First-principles data

We ran r²SCAN on Zn₂Sn₂As₃N (space group #5) and found that its lowest E_f (antisite pair) is 0.68 eV.

When ordered BeSe₀.₅S₀.₅ (space group #156) is calculated with HSE, the E_f is -1.04 eV per atom.

We ran r²SCAN on CaRhSn₂ (space group #63) and found that its ρ_calc is 7.10 g/cm^3, its energy above the convex hull of competing phases is -32 meV per atom, its E_coh per atom is 4.18 eV per atom and its electronic density of states at the Fermi level N(EF) is 0.35 per eV per atom.

When YSnGe (space group #63) is calculated with r²SCAN, the average volume per atom is 23.9 Å³ per atom.